Simulation summary

Q: What does r²SCAN+rVV10 give for Ag5AlS4 (space group I-4)?
A: The E_f is -0.4 eV per atom.

Q: What does r²SCAN give for CrNi8Si2 (space group Immm)?
A: The E_f is -0.3 eV per atom.

Task: estimate the HSE result for vanadium monoxide (VO) (space group P63/mmc).
Answer: E_f -2.2 eV per atom
In the lab, VO (Fm-3m) shows a formation enthalpy of -100 kcal/mol, or -2.17 eV/atom (298 K).

Q: What does r²SCAN give for Cs3TlI4 (space group R-3m)?
A: The E_f is -1.5 eV per atom.

Q: What does r²SCAN give for Be3P2 (space group I41/acd)?
A: The E_f is -0.3 eV per atom.

Task: estimate the r²SCAN+U result for BaPbCr2O5 (space group P2).
Answer: E_f -2.3 eV per atom

Q: What does r²SCAN give for BaZrP2 (space group P4/nmm)?
A: The E_f is -1.3 eV per atom.

Task: estimate the r²SCAN+U result for Cu5Al3F24 (space group C2/m).
Answer: E_f -2.4 eV per atom

Task: estimate the r²SCAN+U result for MgNi2Mn3O8 (space group Imm2).
Answer: E_f -1.9 eV per atom

Q: What does r²SCAN+rVV10 give for SnMo6S8 Chevrel phase?
A: The E_f is -0.8 eV per atom.

Q: What does r²SCAN+U give for LaMnHfO5 (space group P21)?
A: The E_f is -3.3 eV per atom.

Task: estimate the r²SCAN+rVV10 result for wurtzite indium antimonide.
Answer: E_f -0.2 eV per atom
Measurements on InSb (cubic, F-43m) find a formation enthalpy of -30.5 kJ/mol (298 K).

Task: estimate the r²SCAN+rVV10 result for RuTaO5 (space group Cc).
Answer: E_f -2.1 eV per atom

Q: What does r²SCAN+U give for RuVO4 (space group Cc)?
A: The E_f is -1.8 eV per atom.

Q: What does r²SCAN+rVV10 give for scandium oxide (Sc2O3) (space group R-3c)?
A: The E_f is -3.9 eV per atom.
As measured, Sc2O3 (C-type (bcc), Ia-3) has a formation enthalpy of -1909 kJ/mol, or -3.957 eV/atom (298.15 K).

Task: estimate the r²SCAN result for Ag2Zn2SiO5 (space group C2).
Answer: E_f -1.6 eV per atom

Q: What does r²SCAN give for K3SrF5 (space group Cm)?
A: The E_f is -3.3 eV per atom.

Q: What does r²SCAN+rVV10 give for vanadium pentoxide (V2O5) (space group C2)?
A: The E_f is -2.2 eV per atom.
Experimentally, V2O5 (Pmmn) has a formation enthalpy of -373 kcal/mol, or -2.31 eV/atom (298 K).

Q: What does r²SCAN give for CaAgSe2 (space group R-3m)?
A: The E_f is -1.1 eV per atom.

Q: What does r²SCAN give for Mn2Ni (space group Pnma)?
A: The E_f is -0.2 eV per atom.

Task: estimate the r²SCAN result for Ti3Nb2Mn5 (space group R-3m).
Answer: E_f -0.1 eV per atom

Q: What does r²SCAN+rVV10 give for Ge2WO7 (space group P21)?
A: The E_f is -2.0 eV per atom.

Task: estimate the r²SCAN+U result for NiFe2SnO6 (space group Pnnm).
Answer: E_f -1.6 eV per atom

Q: What does r²SCAN+U give for PrEuTiO4 (space group Pca21)?
A: The E_f is -3.3 eV per atom.